DFT results

Within PBEsol ΔSCF on r2SCAN+rVV10 geometries, a surface Mg atom (bonded to 5 O, and to Cl of the adsorbate; 0.1 Å above the adsorbate-free surface's top heavy atom; one of 4 alike) beside intact adsorbed TiCl4 on bare (100) face of MgO (coverage 0.71 per nm²) (remark: its lab check passed, but had no case like this; a bond of the surface opens) is found to have an E<sub>B</sub>(Mg 2p3/2) − E<sub>B</sub>(substrate Mg 2p3/2) of 0.85 eV.